SiO2/4H-SiC (polar faces), Si atom (bonded to 3 C at 1.86 to 1.97 Å; 1.9 Å from the defect's centre; 6.4 Å into the 4H-SiC from the interface at the C face (000-1) of 4H-SiC) at a C vacancy (charge 0; 6.4 Å into the 4H-SiC from the interface at the Si face (0001) of 4H-SiC) in a stack / r2SCAN ΔSCF on HSE06 geometries (remark: atoms' shifts narrowly missed their lab check; one small model of the interface; the frozen core made Si's shifts 12% too large in test molecules) / Si 2p XPS chemical shift from the mean binding energy in the defect-free 4H-SiC interior: -0.48 eV